First-principles data

When In₃Ru (P4₂/mnm) (uniaxial strain ∥ [110]: +2.4%, transverse dimensions constant) is calculated with vdW-DF, the E(ε) − E(0) is 5.409 meV atom⁻¹ and the uniaxial tensile stress (negative in compression) is 2.849 GPa.